Calculated properties

the reaction C2H4* → 2 CH2* on Ir(100)
functional: harmonic transition-state theory on RPBE//rev-vdW-DF2
log10 k_fwd (s⁻¹) at 200 °C: 0.5
log10 k_fwd (s⁻¹) at 300 °C: 2.7
log10 k_fwd (s⁻¹) at 400 °C: 4.3
log10 of the reverse rate constant in s⁻¹ at 300 °C, per site at unit coverages: 2.6
log10 of the reactive sticking probability at 300 °C: -6.3